According to ωB97X-D3(BJ), gaseous AsMe2(SMe) (name: (methanethiolato)dimethylarsine) has a As-C distance (center to ligand) of 1.956 Å, a As-S distance of 2.224 Å, a C-As-C angle of 97 degrees, a smallest C-As-S angle of 96 degrees and a largest C-As-S angle of 99 degrees.

According to PBE0-D3(BJ), gaseous As(iBu)Cl2 has a As-C distance (centre to ligand) of 1.962 Å, a As-Cl distance (centre to ligand) of 2.185 Å, an intrinsic atomic orbital charge on the central As of 0.73 e and a Bader charge on the central As of 1.19 e.